Calculated properties

Ac2SbP in P63/mmc / r²SCAN+rVV10 / formation energy -1.53 eV/atom
ScNb2Al3 in Cmmm / r2SCAN / formation energy -0.36 eV/atom